Calculated properties

When TiRhCoCd intermetallic in No. 119 (using the TiRhCoIn cell parameters) is calculated with PBEsol, the average nearest-neighbor distance ⟨dNN⟩ is 2.660 Å and the average of the 8 shortest interatomic distances from the Cd site is 2.660 Å.

When the manganese palladium indium arsenide Mn2Pd4InAs in No. 166 (using the Mn2Pd4InSb cell parameters) is calculated with r²SCAN, the average nearest-neighbor distance ⟨dNN⟩ is 2.724 Å and the average of the 8 shortest interatomic distances from the As site is 2.735 Å.

When the silver thallium iron sulfide Ag2TlFeS4 in No. 82 (using the Ag2TlInS4 cell parameters) is calculated with r²SCAN, the average nearest-neighbor distance ⟨dNN⟩ is 2.430 Å and the average of the 4 shortest interatomic distances from the Fe site is 2.317 Å.

We ran PBEsol on Mn4CoPtNi4 intermetallic in No. 83 (biaxially strained by +3% in the (001) plane, cell otherwise fixed) (remark: not the ground state) and found that its average nearest-neighbor distance ⟨dNN⟩ is 2.500 Å, its minimum distance from Co to its nearest neighbors is 2.497 Å and its longest Co–X distance (X = first-shell neighbor) is 2.544 Å.

We ran PBEsol on ZnSiSbP in I212121 (on the lattice of ZnSiSbAs) and found that its average nearest-neighbor distance ⟨dNN⟩ is 2.441 Å and its average of the 4 shortest interatomic distances from the P site is 2.412 Å.

We ran HSE06 on Mg5SSeTe3 in R3m (+2.4% uniaxial strain along [1-100], other dimensions held) and found that its average nearest-neighbor distance ⟨dNN⟩ is 2.637 Å, its minimum distance from S to its nearest neighbors is 2.450 Å and its longest S–X distance (X = first-shell neighbor) is 2.653 Å.

When the rubidium iron fluoride RbFeF6 in No. 166 (120-degree spiral spin configuration) is calculated with PBEsol, the average nearest-neighbor distance ⟨dNN⟩ is 1.911 Å.

We ran r²SCAN on ordered Zr0.5Ti0.5Pt5P in No. 139 (using the TiAlPt10P2 cell parameters) and found that its average nearest-neighbor distance ⟨dNN⟩ is 2.530 Å and its average of the 12 shortest interatomic distances from the Zr site is 2.802 Å.